tetragonal Zr₄In₂N (I4₁/amd, #141) by DFT (PBEsol) => atomic volume 19.0 A^3/atom
monoclinic RbNaPb₂Sb₂ (Cm, #8) by DFT (PBEsol) => unit cell dimension a 7.852 angstrom, unit-cell edge length b 4.554 angstrom, unit cell dimension c 11.97 angstrom, calculated density 5.946 g/cm³, mean NN distance 3.119 angstrom, average bond length from Sb to its 3 closest atoms 2.998 angstrom
orthorhombic TiV₂Si₆ (C222, #21), niobium substitutional on vanadium (Nb_{V}), 1 in 8 by DFT (PBEsol) => energy of substitution -0.10 eV
orthorhombic V₃Cr₅ (Cmmm, #65), neutral vanadium antisite on the chromium site (site 3 of 3), 32-atom cell by HSE12s => electronic density of states near the Fermi level (within about 0.4 eV) 0.653 states/eV per atom
trigonal Al₃N₂As (P3m1, #156), neutral lithium interstitial (Liᵢ), 36-atom cell, from the pure elements by r2SCAN meta-GGA => formation energy 0.37 eV
orthorhombic MgHgTe₂ (Pmn2₁, #31) by DD-RSH-CAM => calculated largest Eg near the Fermi energy 1.540 eV, calculated electronic gap between occupied and empty levels 1.540 eV
Sr3Cu2Sn7 (P2/m), neutral Sn vacancy (site 3 of 4), 24-atom cell by HSE06 hybrid DFT => electronic density of states near the Fermi level (within about 0.4 eV) 0.326 states/eV per atom
tetragonal Sc₃RhGa₂ (P4/mmm, #123) by optB88-vdW => electronic density of states near the Fermi level (within about 0.2 eV) 0.527 states/eV per atom
InGa2BAs4 (R3m), (11-20) surface, 3.9 Å film by r2SCAN meta-GGA => ionisation energy 5.53 eV
Pd6Sn2Si (P-62m), (10-10) surface, 12.0 Å film by vdW-DF-cx => electronic density of states near the Fermi level (within about 0.2 eV) 0.313 states/eV per atom
rhombohedral In₇P₂As₄Sb (R3m, #160), neutral phosphorus vacancy defect (Vac_{P}) (site 1 of 2), 42-atom cell by r2SCAN meta-GGA => average displacement of first-nearest-neighbor atoms away from the defect site -0.272 angstrom, maximum change in position of a host atom 0.725 angstrom
monoclinic Mn₃Fe₉CoNi₂ (Cm, #8) by MACE-MPA-0 (machine-learned potential) => bulk modulus 97 GPa